Calculated properties

According to HSE06+D3, ordered In0.125Ga0.875Se0.625S0.375 [P3m1] (at 3 GPa) has a change in volume of -8.547 %.